CaSi$_{2}$ in contact with Cd$_{2}$SeTe(001) / r2SCAN with HSE06 band edges (remark: this method failed its lab check) / Schottky barrier to the conduction band: -0.33 eV / Schottky barrier to the valence band: 1.42 eV
orthorhombic Sc$_{2}$Se$_{3}$(001) with a β′-TaRu(101) overlayer / r2SCAN+rVV10 with HSE06 band edges (remark: this method failed a lab check: a barrier's change between two metals on one substrate) / Schottky barrier to the conduction band: 0.24 eV / Schottky barrier to the valence band: 1.01 eV
amorphous Si$_{0.6}$P$_{0.4}$O$_{2.2}$/GaN interface / r2SCAN with hybrid band edges (remark: a learned potential made the glass; this method failed a lab check: barrier for electrons) / conduction band offset (Si$_{0.6}$P$_{0.4}$O$_{2.2}$ relative to GaN): 4.145 eV
monoclinic ZrSe$_{3}$(001) with a β-Ta$_{2}$N(10-10) overlayer / r2SCAN+rVV10 with HSE06 band edges (remark: this method failed a lab check: a barrier's change between two metals on one substrate) / Schottky barrier to the conduction band: 0.06 eV / Schottky barrier to the valence band: 0.88 eV